Computed values

## B2 VRu (Pm-3m, no. 221), 8 GPa
HSE06 results
density of states N(E) averaged over approximately EF ± 0.2 eV: 1.147 states/eV per atom
mean Fermi velocity ⟨vF⟩: 4.100 10⁵ m/s